Computed values

formula & system & theory & remark & ZPE-uncorrected reaction energy (electronic energies only) [eV] & reaction free energy ΔG(T = 200 °C, p$_{i}$ = 1 bar for each gas) [eV] & reaction free energy ΔG(T = 300 °C, p$_{i}$ = 1 bar for each gas) [eV] & reaction free energy ΔG(T = 400 °C, p$_{i}$ = 1 bar for each gas) [eV] \\
\hline
reaction Ru(C6H6)(chd)(g) + 5 CH3CH(CH3)OH(g) → Ru(s) + 5 CH3C(CH3)O(g) + 6 C2H4(g) & chd: 1,3-cyclohexadiene & optB88-vdW//rev-vdW-DF2 & this method missed its lab check, putting depositions too far uphill & 3.62 & -1.58 & -2.53 & -3.47 \\
the reaction 2 Al(CH3)3(g) + MoO2I2(g) → Mo(s) + 2 AlI(g) + 2 CO(g) + H2(g) + 4 CH4(g) & - & rev-vdW-DF2 & this method missed its lab check, putting depositions too far uphill & 3.05 & -0.56 & -1.25 & -1.92 \\
reaction Rh(C2H4)2Cp(g) + 18 H2O(g) → Rh(s) + 9 CO2(g) + 49/2 H2(g) & - & RPBE//rev-vdW-DF2 & this method missed its lab check, putting depositions too far uphill & 6.81 & -4.70 & -6.21 & -7.79 \\
reaction Ir(EtCp)(chd)(g) + 13 (CH3)2NNH2(g) → Ir(s) + 13 CH3NCH2(g) + 13 HCN(g) + 43/2 H2(g) & chd: 1,3-cyclohexadiene & RPBE//rev-vdW-DF2 & this method missed its lab check, putting depositions too far uphill & 18.02 & -11.71 & -16.59 & -21.54 \\